Simulation summary

ruthenium (Ru) (space group P6_3/mmc), isolated 2.99 nm thick (0001) slab, 14 layers of atoms, upper face decorated with ordered oxygen adatoms (7.9 nm⁻²), J ∥ [11-20], T = 300 K
functional: r2SCAN meta-GGA
remark: not checked against measurements; a slightly lower magnetic state may exist
width-normalised ballistic conductance for a chemical potential shift of -0.2 eV: 48.4 G₀/nm
width-normalised ballistic conductance for a chemical potential shift of -0.1 eV: 48.8 G₀/nm
width-normalised ballistic conductance for a chemical potential shift of +0.1 eV: 50.6 G₀/nm
width-normalised ballistic conductance for a chemical potential shift of +0.2 eV: 51.4 G₀/nm

ruthenium aluminide (RuAl) (space group Pm-3m), isolated 0.84 nm thick (110) slab, 4 atomic layers thick, [1-10] transport direction, T = 300 K
functional: r2SCAN meta-GGA
remark: not checked against measurements; magnetic here, unlike the bulk, perhaps spuriously; functionals differ widely on its moments
width-normalised ballistic conductance for a chemical potential shift of -0.2 eV: 9.46 G₀/nm
width-normalised ballistic conductance for a chemical potential shift of -0.1 eV: 9.63 G₀/nm
width-normalised ballistic conductance for a chemical potential shift of +0.1 eV: 8.28 G₀/nm
width-normalised ballistic conductance for a chemical potential shift of +0.2 eV: 8.10 G₀/nm

molybdenum phosphide (MoP) (space group P-6m2), isolated 1.11 nm thick (0001) slab, thickness 7 atomic layers, two Mo-terminated surfaces, plus an ordered top-side F adlayer, areal density 5.5 at./nm², T = 300 K, I ∥ [11-20]
functional: PBEsol + non-self-consistent spin-orbit coupling on rescaled r2SCAN geometries
remark: not checked against measurements; functionals differ widely on its moments
width-normalised ballistic conductance for a chemical potential shift of -0.2 eV: 8.98 G₀/nm
width-normalised ballistic conductance for a chemical potential shift of -0.1 eV: 8.80 G₀/nm
width-normalised ballistic conductance for a chemical potential shift of +0.1 eV: 7.17 G₀/nm
width-normalised ballistic conductance for a chemical potential shift of +0.2 eV: 6.70 G₀/nm

iridium (Ir) (space group Fm-3m), isolated 1.09 nm thick (110) slab, 8 atomic layers thick, [1-10] transport direction, T = 300 K
functional: RPBE on rescaled r2SCAN geometries
remark: not checked against measurements; a lower magnetic state may have been missed; functionals differ widely on its moments
width-normalised ballistic conductance for a chemical potential shift of -0.2 eV: 18.7 G₀/nm
width-normalised ballistic conductance for a chemical potential shift of -0.1 eV: 20.0 G₀/nm
width-normalised ballistic conductance for a chemical potential shift of +0.1 eV: 23.1 G₀/nm
width-normalised ballistic conductance for a chemical potential shift of +0.2 eV: 24.4 G₀/nm